Simulation summary

| formula | symmetry | system | functional | remark | result |
|---|---|---|---|---|---|
| bare, distorted (100) surface of cubic TaN | - | C atom (bonded to 2 C and O, and to Ta of the surface) of intact adsorbed hexafluoroacetylacetone (enol), θ = 0.65 nm⁻² | PBEsol ΔSCF on r2SCAN+rVV10 geometries | its lab check passed, but had no case like this; the thin slab distorts; the surface is metastable, as it has a lower form; the slab is probably too thin, so it may be 0.4 eV off | core-level C 1s binding energy (from the Fermi level, calibrated to one measured line) 286.39 eV |
| Ir adatom on free-standing graphene with a tetravacancy (one C and its three nearest neighbours removed) | - | adatom at its binding site | r2SCAN+rVV10 | - | Bader charge of Ir 0.55 e; shortest Ir-C distance 2.02 Å |
| α-quartz SiO2 | - | interstitial carbon, charge +1, spin 1/2, about C1 symmetry, nucleus: O with 2 Si at 1.58 to 1.64 Å, 3.87 Å from the atom with the most spin | PBEsol on HSE06 geometries | a lower, rearranged state exists | isotropic ¹⁷O hyperfine coupling a -11.1 MHz; axial ¹⁷O hyperfine coupling b (A∥ = a + 2b) -5.35 MHz; quadrupole coupling eQVzz/h of ¹⁷O -4.79 MHz; net spin on the atom (in its Voronoi cell) 0.030 electrons |
| molybdenite (MoS2) | No. 194 | iodine atom occupying a sulfur lattice site | DD-RSH-CAM | this method missed its lab check | highest stable charge 1 e; lowest stable charge -1 e |
| bare a-InGaZnO4 | - | surface Zn atom (bonded to 2 O, and to Ru of the adsorbate; 0.9 Å below the adsorbate-free surface's top heavy atom) beside intact adsorbed Ru(EtCp)2, θ = 0.86 nm⁻² | PBEsol ΔSCF on r2SCAN+rVV10 geometries | its lab check passed, but had no case like this; one small patch, and a learned potential made the glass; its calibration, in a metal, may not carry over; a bond of the surface opens | core-level Zn 2p3/2 binding energy (from the vacuum level of the adsorbate-free surface, calibrated to one measured line) 1027.46 eV |
| single N-for-O substitution in an amorphous oxide with cation composition In:Ga:Zn = 2:1:1 | - | O site, original bond lengths 1.87 Å (Ga), 2.05 Å (In), 2.14 Å (In) | DD-PBE0 | a learned potential made the glass; not checked against measurements, and a related check on crystals missed; one site in one model | reaction energy of filling the O vacancy (negative if favourable) (from ½N2, charge 0 when empty and -1 when filled, Fermi level at the conduction band minimum) 0.33 eV; reaction energy of filling the O vacancy (negative if favourable) (from ½N2, charge +2 when empty and -1 when filled, Fermi level at the conduction band minimum) -1.40 eV |
| CH3C(CH2)(CH3)N adsorbed on the Mo(321) surface | - | - | rev-vdW-DF2 | - | net Bader charge on the adsorbate -1.36 e; work function change on adsorption (one adsorbate per 1.11 nm²) -0.38 eV; highest harmonic wavenumber of the adsorbate 2995 cm-1 |
| the aqueous cleavage of the Si-N bond of Si(NH2)3-NHCH3 (a cluster model of SiCN) by water | - | 3 further explicit waters, in pure water, associative path | B3LYP-D4/C-PCM | this method missed its lab check; ωB97M-V's Si-N barriers are far below those from measured etch rates | Gibbs energy rise at 25 °C (between the two points that set ωB97M-V's barrier) 60.8 kJ/mol |